r²SCAN run on MoAl5 (P-1, No. 2) finished: density of states within about 0.4 eV of the Fermi level = 0.231 states/eV per atom